DFT results

According to a collision-limit estimate on ωB97M(2)//PBE0-D3(BJ), the gas-phase reaction PMe2(OEt) → PMe2 + OEt (remark: not checked against measurements) has a common logarithm of an upper bound on the high-pressure-limit rate constant in s⁻¹ at 200 °C of -19.7, a common logarithm of an upper bound on the high-pressure-limit rate constant in s⁻¹ at 300 °C of -12.8 and a common logarithm of an upper bound on the high-pressure-limit rate constant in s⁻¹ at 400 °C of -8.0.
According to a collision-limit estimate on ωB97M-V//PBE0-D3(BJ), the gas-phase reaction VI2 → VI + I (remark: not checked against measurements; unsure, as CCSD(T) disagrees) has a common logarithm of an upper bound on the high-pressure-limit rate constant in s⁻¹ at 200 °C of -16.8, a common logarithm of an upper bound on the high-pressure-limit rate constant in s⁻¹ at 300 °C of -11.0 and a common logarithm of an upper bound on the high-pressure-limit rate constant in s⁻¹ at 400 °C of -6.8.